DFT results

## ZrO2 + 6.25 at.% In (cation basis), orthorhombic Pbca, antipolar, with 1.56% of O sites empty to balance the dopant charge, εxx = εyy = -2% referred to the polar phase's (001) plane, this phase's own lowest-energy orientation, one SQS realization, Zr30In2O63
DFT (LDA) results
remark: not checked against measurements
theoretical band gap (counting any defect levels): 3.41 eV

## niobium disilicide (NbSi2) (P6222), V_Nb–H complex
r2SCAN+rVV10 on rescaled r2SCAN geometries results
remark: not checked against measurements
log₁₀(N_vac/N_host) for a trapped H fraction of 0.5 at T = 100 °C: -7.8
log₁₀(N_vac/N_host) for a trapped H fraction of 0.5 at T = 400 °C: -4.7
log₁₀(N_vac/N_host) for a trapped H fraction of 0.5 at T = 800 °C: -3.3

## amorphous In-Ga-Zn-O (In:Ga:Zn = 2:1:1), O atom (bonded to 4 In; 3.65 Å from the defect) at interstitial H (charge -1; as a hydroxyl; nearest metals Zn at 2.6 Å, In at 2.7 Å, In at 3.0 Å, In at 3.1 Å and In at 3.1 Å)
HSE06 on r2SCAN geometries results
remark: such values missed their lab check; a learned potential made the glass; metals trap two of the electrons, and in HSE06 such forms are almost never as stable as charge +1; includes a lasting rearrangement of the glass
oxygen-17 quadrupolar coupling C_Q: 2.20 MHz

## bare ZrO2(001) (monoclinic, rearranged, 8.4 O replaced per nm², 2 F added per O removed), 1.07 nm² surface cell
r2SCAN+rVV10 results
remark: a rebuilt layer, which a real surface needn't reach
mean net atomic charge (Bader) before modification, surface Zr that gains 4 added F neighbors: 2.61 e
avg. Bader partial charge, surface Zr carrying 4 added F, after modification: 2.78 e
mean Zr–O back-bond length before modification, for back bonds that stay intact, surface Zr bonded to 4 of the added F: 2.177 angstrom
mean bond distance from surface Zr carrying 4 added F to its back-bonded O neighbours, intact bonds, after modification: 2.190 angstrom

## cyclo[C(CHCH)CHCHCHCH](a) → cyclo[C(CHC)CHCHCHCH](a) + H(a) step on a Ni2Al3(10-11) slab with Al termination
RPBE//rev-vdW-DF2 results
remark: not checked against measurements
reaction energy for separately adsorbed reactants and products: -0.20 eV

## O2 adsorbed on bare TiC(100), coverage 0.82 per nm², intact
r2SCAN+rVV10 results
remark: at best metastable, as a reacted form is lower in r2SCAN+rVV10
minimum O-Ti distance between adsorbate O and surface Ti: 1.93 angstrom
largest-magnitude change in O-O bond length on adsorption (signed): 0.178 angstrom

## gas-phase silylation W((CH3)3CN)2(N(CH3)2)2 + SiH4 → W((CH3)3CN)2(N(CH3)2)(SiH3) + HN(CH3)2
ωB97M-V//ωB97X-D3(BJ) results
remark: not checked against measurements
enthalpy barrier at 298 K with respect to the free reactants on the singlet potential energy surface: 136.3 kJ/mol

## SiOₓ (amorphous, x = 1.75, cell formula Si40O70), reaction Si-O + H2 → Si-H + H-O of one molecule with one Si-O bond, single typical bond, r = 1.63 Å, nearest neighbors 3 O + 1 Si for the attacked Si and 2 Si for the leaving O, θ(Si–O–Si) = 144°
PBE0-D3(BJ) on r2SCAN+rVV10 geometries results
remark: the glass is a bond-switching model
theoretical supercell bandgap at the Γ point prior to insertion of the molecule: 6.75 eV
theoretical Γ-point band gap of the supercell in the pre-reaction complex: 6.74 eV
theoretical zone-centre energy gap of the cell at the reaction's saddle point: 6.37 eV
theoretical cell bandgap at the Γ point after the reaction: 6.74 eV